Simulation summary

When SnHg<sub>3</sub>Se<sub>4</sub> in I-42m is calculated with DFT (r2SCAN) (remark: doubtful: the gap is so narrow that the bands may be inverted), the electron effective mass m* is 0.24 m_e.